First-principles data

Task: estimate the vdW-DF2 result for VO(OiPr)3 adsorbed on bare Cu(111) (associative (non-dissociative) adsorption at 0.67 nm⁻²) (remark: the same calculation in r2SCAN+rVV10 missed its lab check).
Answer: Ead (negative values indicate attraction to the surface) -1.04 eV

Q: What does rev-vdW-DF2 give for benzotriazole adsorbed on Ru(0001), with a quarter layer of O in hcp hollows (2×2) (associative (non-dissociative) adsorption at 0.99 nm⁻²) (remark: not checked against measurements)?
A: The Ead (negative values indicate attraction to the surface) is -1.73 eV.

Task: estimate the rev-vdW-DF2//r²SCAN+rVV10 result for MoO2Cl2 on the unpassivated (10-10) face of wurtzite ZnO (associative (non-dissociative) adsorption at 0.75 nm⁻²) (remark: not checked against measurements; partly dissociated, with a bond stretched by over 18%; at best metastable, as a reacted form is lower in r2SCAN+rVV10).
Answer: Ead (negative values indicate attraction to the surface) -2.37 eV

Q: What does rev-vdW-DF2//r²SCAN+rVV10 give for TiCl4 adsorbed on the fluorinated α-Al2O3(0001) surface with a bridging F density of 15.3 nm⁻² (associative (non-dissociative) adsorption at 0.73 nm⁻²) (remark: not checked against measurements)?
A: The Ead (negative values indicate attraction to the surface) is -0.29 eV.

Task: estimate the ωB97M-V//r²SCAN+rVV10 result for O2 on a suspended single layer of WS2 (associative (non-dissociative) adsorption at 0.72 nm⁻²) (remark: not checked against measurements).
Answer: Ead (negative values indicate attraction to the surface) -0.11 eV

Task: estimate the optB88-vdW//rev-vdW-DF2 result for EtCpH on Mo(110) (EtCpH: 1-ethylcyclopentadiene) (remark: the same calculation in rev-vdW-DF2 missed its lab check).
Answer: adsorption energy, with more negative values meaning stronger binding -2.47 eV and formation energy (reference species: CH4(g), H2(g)) 4.61 eV

Q: What does r²SCAN+rVV10 give for SiMe4 adsorbed on bare anatase TiO2(101) (associative (non-dissociative) adsorption at 0.86 nm⁻²) (remark: not checked against measurements)?
A: The Ead (negative values indicate attraction to the surface) is -0.66 eV.

Q: What does ωB97M-V//r²SCAN+rVV10 give for EtSH adsorbed on bare In0.5Ga0.5As(110) (coverage 0.69 per nm², intact) (remark: the same calculation in r2SCAN+rVV10 missed its lab check; the alloy is an ordered stand-in)?
A: The Ead (negative values indicate attraction to the surface) is -0.98 eV.

Q: What does RPBE-D3//r²SCAN+rVV10 give for MgCp2 adsorbed on α-quartz SiO2(0001) with 9.7 geminal silanols per nm² (associative (non-dissociative) adsorption at 0.70 nm⁻²) (remark: the same calculation in r2SCAN+rVV10 missed its lab check)?
A: The Ead (negative values indicate attraction to the surface) is -0.42 eV.

Q: What does r²SCAN+rVV10 give for SiMe3(OEt) adsorbed on bare β-Mo2N(001) (associative (non-dissociative) adsorption at 0.69 nm⁻²) (remark: this method missed its lab check; the surface is metastable, as it has a lower form)?
A: The Ead (negative values indicate attraction to the surface) is -1.35 eV.

Task: estimate the rev-vdW-DF2 result for CH3NCH2(ads) on TiSi2(111) (C54 phase, Si termination) with a precoverage of 8.8 Si/nm² (lateral cell area: 1.36 nm²) (remark: this method missed its lab check on clean surfaces).
Answer: adsorption energy, with more negative values meaning stronger binding -1.45 eV and adsorption energy relative to that on the clean surface (positive = destabilized) 0.31 eV

Q: What does HSE06-D3//r²SCAN+rVV10 give for SiMe4 adsorbed on Ge(100)-(2×1), with one Cl on each dimer atom (coverage 0.78 per nm², intact) (remark: not checked against measurements)?
A: The Ead (negative values indicate attraction to the surface) is -0.32 eV.